## Ti(NMe2)4 adsorbed on 4H-SiC(0001), with one H on each top Si atom, 1.02 intact molecules per nm²
rev-vdW-DF2//r²SCAN+rVV10 results
remark: not checked against measurements
E_ads (negative for stable adsorption): -0.53 eV

## CH₃NH₂ on the Sc/Si-terminated ScSi(010) surface (c < a < b setting)
rev-vdW-DF2 results
remark: this method missed its lab check; the program warned about an electronic state
adsorption energy (negative values indicate binding): -1.17 eV
ΔE_f (vs. CH₄(g), NH₃(g), H₂(g)): -0.13 eV

## iPrOH adsorbed on dried amorphous SiO2, with strained, exposed Si and 1.4 free OH per nm², coverage 0.69 per nm², intact
ωB97M-V//r²SCAN+rVV10 results
remark: the same calculation in r2SCAN+rVV10 missed its lab check; one small patch, and a learned potential made the glass; the surface is metastable, as it has a lower form; at best metastable, as a reacted form is lower in r2SCAN+rVV10
E_ads (negative for stable adsorption): -1.49 eV

## HNMe2 adsorbed on bare β-Si3N4(0001), coverage 0.67 per nm², intact
ωB97M-V//r²SCAN+rVV10 results
remark: not checked against measurements; the surface is metastable, as it has a lower form
E_ads (negative for stable adsorption): -3.03 eV

## CH₃CH₂CH₂CH₃ on Al/Rh-terminated RhAl(110)
rev-vdW-DF2 results
remark: this method missed its lab check
adsorption energy (negative values indicate binding): -0.49 eV
energy of formation from CH₄(g) and H₂(g): 1.46 eV

## PhSH adsorbed on Ru(0001), with a full layer of H in fcc hollows, coverage 0.99 per nm², intact
r²SCAN+rVV10 results
remark: not checked against measurements
E_ads (negative for stable adsorption): -0.77 eV

## Ir(acetylacetonate)(CO)₂ adsorbate on the Ir(111) slab, acac: acetylacetonate
r²SCAN+rVV10//rev-vdW-DF2 results
remark: the same calculation in rev-vdW-DF2 missed its lab check
adsorption energy (negative values indicate binding): -3.57 eV
E_f (vs. Ir(s), CH₄(g), H₂O(g), H₂(g)): 7.44 eV

## C₂H₂ adsorbed on the clean Mo(110) surface, 0.89 intact molecules per nm²
rev-vdW-DF2 results
remark: the same calculation in r2SCAN+rVV10 missed its lab check
E_ads (negative for stable adsorption): -4.14 eV

## benzene adsorbed on bare α-MoO3(010), 0.77 intact molecules per nm²
HSE06-D3//r²SCAN+rVV10 results
E_ads (negative for stable adsorption): -0.36 eV

## AlH₃ adspecies on the Al termination of RuAl(100)
r²SCAN+rVV10//rev-vdW-DF2 results
remark: the same calculation in rev-vdW-DF2 missed its lab check
adsorption energy (negative values indicate binding): -2.67 eV
ΔE_f vs. Al(s) and H₂(g): -1.12 eV

## SF₆/fluorinated α-Al₂O₃(0001) (15.3 bridging F nm⁻²), 0.73 intact molecules per nm²
ωB97M-V//r²SCAN+rVV10 results
remark: not checked against measurements
E_ads (negative for stable adsorption): -0.23 eV

## W(NtBu)2(NMe2)2 adsorbed on fluorinated β-Ga2O3(010), with 2.9 terminal F and 8.7 bridging F per nm², 0.49 intact molecules per nm²
RPBE-D3//r²SCAN+rVV10 results
remark: not checked against measurements; the surface is metastable, as it has a lower form
E_ads (negative for stable adsorption): -2.39 eV